rutile SnO2 (P42/mnm), +1% biaxial strain in the (001) plane by GLLB-SC -> theoretical bandgap energy 2.5 eV; vs experiment: unstrained SnO2 (P42/mnm): band gap 3.6 eV (bulk)
KBa₄Sb₃O (I4/mcm, #140), -2.25% (010) biaxial strain by SevenNet-l3i5 (machine-learned potential) -> ΔE vs. the undeformed cell 4.919 meV/atom, average in-plane stress (σxx + σyy)/2 (tensile > 0) -0.951 GPa
ordered Ga₀.₅Al₀.₅Se₀.₇₅S₀.₂₅ (P3m1, #156) by PBE+D3(BJ) -> lattice parameter along the a axis 3.705 angstrom, unit-cell edge length c 31.93 angstrom, density 4.045 g/cm3, mean nearest-neighbour distance 2.425 angstrom, shortest Ga nearest-neighbour distance 2.440 angstrom, maximum distance from Ga to its first-shell neighbors 2.457 angstrom
Fe4Co3Ni (P4/mmm), +1.12% shear strain between [100] and [001] by GGA-PBEsol -> magnetic moment per atom 2.1 μB/atom